Computed values

r²SCAN + a Boltzmann size-effect model gives C15 HfMo₂ (J ⟂ [110] within the (001) surface plane, single crystal, Fuchs-Sondheimer-type diffuse surfaces with p = 0) (remark: not checked against measurements; its bulk resistivity comes from a calculation that missed its lab check) a thin-film resistivity at 295 K (5 nm thick) of 22.9 μΩ cm, a thin-film resistivity at 295 K (10 nm thick) of 17.9 μΩ cm and a thin-film resistivity at 295 K (20 nm thick) of 14.9 μΩ cm.
r²SCAN + a Boltzmann size-effect model gives D03 Cu₃Al ((111) surface orientation, [10-1] transport direction, no grain boundaries, purely diffuse surface scattering) (remark: not checked against measurements; its bulk resistivity comes from a calculation that missed its lab check; the phonons aren't converged; the lattice has imaginary phonons at 295 K in one or more functionals) a thin-film resistivity at 295 K (5 nm thick) of 12.2 μΩ cm, a thin-film resistivity at 295 K (10 nm thick) of 8.30 μΩ cm and a thin-film resistivity at 295 K (20 nm thick) of 6.20 μΩ cm.
r²SCAN + a Boltzmann size-effect model predicts that SrNi₂Ge (space group #194) (J ⟂ [1-100] within the (11-20) surface plane, single crystal, Fuchs-Sondheimer-type diffuse surfaces with p = 0) (remark: not checked against measurements; its bulk resistivity comes from a calculation that missed its lab check) has a thin-film resistivity at 295 K (5 nm thick) of 251 μΩ cm, a thin-film resistivity at 295 K (10 nm thick) of 172 μΩ cm and a thin-film resistivity at 295 K (20 nm thick) of 131 μΩ cm.
r²SCAN + a Boltzmann size-effect model gives MgAlSi (space group Pnma) ((110) top surface, current along [1-10], single crystal with fully diffuse surfaces) (remark: not checked against measurements; its bulk resistivity comes from a calculation that missed its lab check) a thin-film resistivity at 295 K (5 nm thick) of 66.4 μΩ cm, a thin-film resistivity at 295 K (10 nm thick) of 47.7 μΩ cm and a thin-film resistivity at 295 K (20 nm thick) of 37.7 μΩ cm.
r²SCAN + a Boltzmann size-effect model predicts that YAu2 (space group I4/mmm) ((110) top surface, current along [1-11], single crystal with fully diffuse surfaces) (remark: not checked against measurements; its bulk resistivity comes from a calculation that missed its lab check) has a thin-film resistivity at 295 K (5 nm thick) of 23.2 μΩ cm, a thin-film resistivity at 295 K (10 nm thick) of 16.7 μΩ cm and a thin-film resistivity at 295 K (20 nm thick) of 13.2 μΩ cm.
r²SCAN + a Boltzmann size-effect model gives V3B4 (space group Immm) ((111) top surface, current along [1-10], single crystal with fully diffuse surfaces) (remark: not checked against measurements; its bulk resistivity comes from a calculation that missed its lab check) a thin-film resistivity at 295 K (5 nm thick) of 17.0 μΩ cm, a thin-film resistivity at 295 K (10 nm thick) of 13.5 μΩ cm and a thin-film resistivity at 295 K (20 nm thick) of 11.6 μΩ cm.
PBEsol + a Boltzmann size-effect model predicts that Cu₂HfIn (space group #225) (single-crystalline, specularity parameter p = 0, average over crystal orientations) (remark: not checked against measurements; its bulk resistivity comes from a calculation that missed its lab check) has a thin-film resistivity at 295 K (5 nm thick) of 24.7 μΩ cm, a thin-film resistivity at 295 K (10 nm thick) of 18.7 μΩ cm, a thin-film resistivity at 295 K (20 nm thick) of 15.6 μΩ cm and a thin-film resistivity at 295 K (50 nm thick) of 13.8 μΩ cm.
r²SCAN + a Boltzmann size-effect model gives NbPd₂ (space group #71) (J ⟂ [100] within the (011) surface plane, single crystal, Fuchs-Sondheimer-type diffuse surfaces with p = 0) (remark: not checked against measurements; its bulk resistivity comes from a calculation that missed its lab check) a thin-film resistivity at 295 K (5 nm thick) of 36.5 μΩ cm, a thin-film resistivity at 295 K (10 nm thick) of 27.8 μΩ cm and a thin-film resistivity at 295 K (20 nm thick) of 23.1 μΩ cm.
r²SCAN + a Boltzmann size-effect model predicts that α-yttrium dicarbide (J ⟂ [010] within the (101) surface plane, single crystal, Fuchs-Sondheimer-type diffuse surfaces with p = 0) (remark: not checked against measurements; its bulk resistivity comes from a calculation that missed its lab check) has a thin-film resistivity at 295 K (5 nm thick) of 20.6 μΩ cm, a thin-film resistivity at 295 K (10 nm thick) of 16.3 μΩ cm and a thin-film resistivity at 295 K (20 nm thick) of 14.0 μΩ cm.
r²SCAN + a Boltzmann size-effect model predicts that L12 ZrRh₃ (space group #221) (single-crystalline, specularity parameter p = 0, average over crystal orientations) (remark: not checked against measurements; its bulk resistivity comes from a calculation that missed its lab check) has a thin-film resistivity at 295 K (5 nm thick) of 19.5 μΩ cm, a thin-film resistivity at 295 K (10 nm thick) of 15.6 μΩ cm, a thin-film resistivity at 295 K (20 nm thick) of 13.6 μΩ cm and a thin-film resistivity at 295 K (50 nm thick) of 12.4 μΩ cm.
r²SCAN + a Boltzmann size-effect model predicts that magnesium (space group #139) ((111) surface orientation, [10-1] transport direction, no grain boundaries, purely diffuse surface scattering) (remark: in this method it relaxed into a higher symmetry; the lattice has imaginary phonons at 295 K in one or more functionals) has a thin-film resistivity at 295 K (5 nm thick) of 10.2 μΩ cm, a thin-film resistivity at 295 K (10 nm thick) of 7.01 μΩ cm and a thin-film resistivity at 295 K (20 nm thick) of 5.21 μΩ cm.
r²SCAN + a Boltzmann size-effect model gives NbS (space group P-6m2) ((11-20) top surface, current in that plane and perpendicular to [0001], single crystal with fully diffuse surfaces) (remark: not checked against measurements; its bulk resistivity comes from a calculation that missed its lab check) a thin-film resistivity at 295 K (5 nm thick) of 31.9 μΩ cm, a thin-film resistivity at 295 K (10 nm thick) of 27.3 μΩ cm and a thin-film resistivity at 295 K (20 nm thick) of 25.1 μΩ cm.